DFT results

When the reaction Mo(PhMe)2(g) + 28/3 O3(g) → Mo(s) + 14 CO2(g) + 8 H2(g) is calculated with ωB97M-V with measured sublimation enthalpies (remark: this method missed its lab check), the reaction enthalpy ΔH at T = 298 K is -76.21 eV.

We ran ωB97M(2) with measured sublimation enthalpies on the reaction Ru(tmm)(CO)3(g) + 4 HCOOH(g) → Ru(s) + 11 CO(g) + 7 H2(g) (tmm: trimethylenemethane) (remark: the same calculation in ωB97M-V missed its lab check) and found that its reaction enthalpy ΔH at T = 298 K is 7.66 eV.

We ran ωB97M(2) with measured sublimation enthalpies on the reaction Rh(CH2CHCHCH2)Cp(g) + 18 N2O(g) → Rh(s) + 9 CO2(g) + 11/2 H2(g) + 18 N2(g) (remark: the same calculation in ωB97M-V missed its lab check) and found that its reaction enthalpy ΔH at T = 298 K is -54.35 eV.

We ran CCSD(T) with measured sublimation enthalpies on the reaction 1/6 AlH3(N(CH3)3)(g) + IrCl(CO)3(g) → Ir(s) + 1/6 AlCl3(g) + 1/6 N(CH3)3(g) + 3 CO(g) + 1/2 HCl(g) and found that its reaction enthalpy ΔH at T = 298 K is 0.78 eV.

When MoCl4(g) + 6 SiH2I2(g) → MoSi2(s) + SiCl4(g) + 3 SiI4(g) + 6 H2(g) is calculated with ωB97M-V with measured sublimation enthalpies and rev-vdW-DF2's formation energy of the solid (remark: this method missed its lab check), the reaction enthalpy ΔH at T = 298 K is -5.33 eV.